According to DD-PBE0 on HSE06 geometries, an O_As-H_i pair in GaAs (charge +1, spin 1/2, about Cs symmetry, nucleus: As with 4 Ga at 2.43 to 2.45 Å, 2.43 Å from the atom with the most spin, mean of 2 alike) (remark: this charge is never the stable one; the isotropic part lacks core polarization) has an isotropic part of the ⁷⁵As hyperfine interaction of 33.5 MHz and a ⁷⁵As anisotropic hyperfine constant b (A∥ = a + 2b) of 16.6 MHz.